Computed values

ScAl₃(110) (Pm-3m) contact on YScO₃(001) (Pnma) / r2SCAN+rVV10 with HSE06 band edges (remark: this method failed a lab check: a barrier's change between two metals on one substrate) / Schottky barrier height for electrons 3.07 eV / Schottky barrier height for holes 3.23 eV